According to ωB97X-D3(BJ), gaseous WCl5(thf)⁻ (triplet, anion of: pentachloro(tetrahydrofuran)tungsten) has a widest Cl–W–O angle of 180 degrees.